Calculations on Bi₂Ge₃Se₆ (R3m, no. 160) with r2SCAN+rVV10 yield a mean phonon frequency of 112 cm⁻¹, a Debye temperature from the mean lattice vibrational frequency of 216 K, a largest frequency gap in the phonon band structure of 0 cm⁻¹, a zero-point vibrational energy (ZPVE) of 20.9 meV/atom and a specific heat at constant volume at 298 K of 0.240 kJ/(kg K).
With r2SCAN+SOC, we obtain for p-type transport in ordered Cd₀.₈Zn₀.₂Se (R3m, no. 160) (remark: The undoped crystal's own electrons and holes change the coefficient by 10 μV/K or more up to 10¹⁸ per cm³ at 900 K, and the second set's often at heavier doping and lower temperature too. Those values hang on the gap, and on giving electrons and holes the same relaxation time. r2SCAN usually makes a gap too narrow. HSE06 gives these bands a gap of 1.45 eV) an absolute Seebeck coefficient S(T = 300 K) at doping level N = 1e+18 cm⁻³ of 450 μV/K, an absolute Seebeck coefficient S(T = 300 K) at doping level N = 1e+19 cm⁻³ of 263 μV/K, an absolute Seebeck coefficient S(T = 300 K) at doping level N = 1e+20 cm⁻³ of 120 μV/K and an absolute Seebeck coefficient S(T = 300 K) at doping level N = 1e+21 cm⁻³ of 46 μV/K.
With HSE06 hybrid DFT, we obtain for Ba₂(C₃O₃N₃)(OCN) (P-1, no. 2) a clamped-ion dielectric permittivity ε(∞) of 2.97, a RI of 1.72, an optical anisotropy Δn of 0.289, a sub-bandgap reflectance of 0.071 and an electronic polarisability of 18.2 Å³ per formula unit.
With r2SCAN+SOC, we obtain for holes in delafossite LaCuO2 (R-3m) an absolute Seebeck coefficient S(T = 300 K) at doping level N = 1e+18 cm⁻³ of 807 μV/K, an absolute Seebeck coefficient S(T = 300 K) at doping level N = 1e+19 cm⁻³ of 610 μV/K, an absolute Seebeck coefficient S(T = 300 K) at doping level N = 1e+20 cm⁻³ of 415 μV/K and an absolute Seebeck coefficient S(T = 300 K) at doping level N = 1e+21 cm⁻³ of 238 μV/K.